First-principles data

DFT-r2SCAN run on amorphous In-Ga-Zn oxide (In:Ga:Zn = 10:1:1), metal with a share of the trapped electrons at interstitial H (charge -1; with two electrons trapped on metals) (remark: such values missed their lab check, which had only other elements; a learned potential made the glass; most sites may ionize in a larger cell; some sites aren't minima in HSE06; most sites include a lasting rearrangement of the glass; most sites are probably less stable than at charge +1) finished: absolute value of C_Q(¹¹⁵In), averaged over the 7 sites with 5-fold oxygen coordination = 190 MHz
DFT-r2SCAN run on amorphous 1:1:4 indium-gallium-zinc oxide, metal with a share of the trapped electrons at interstitial H (charge -1; with two electrons trapped on metals) (remark: such values missed their lab check, which had only other elements; a learned potential made the glass; some sites may ionize in a larger cell; some sites aren't minima in HSE06; some sites include a lasting rearrangement of the glass; most sites are probably less stable than at charge +1) finished: mean absolute ¹¹⁵In NQCC (C_Q) for 26 sites occupied by In = 297 MHz, smallest absolute ¹¹⁵In quadrupole coupling constant C_Q among 26 sites where the atom is In = 165 MHz, highest absolute value of C_Q(¹¹⁵In) across 26 sites occupied by indium = 500 MHz, variability (1 SD) in the magnitude of the ¹¹⁵In QCC (C_Q) across 26 In-occupied sites = 96 MHz, absolute value of C_Q(¹¹⁵In), averaged over the 12 sites with 3-fold oxygen coordination = 305 MHz, absolute value of C_Q(¹¹⁵In), averaged over the 10 sites with 4-fold oxygen coordination = 276 MHz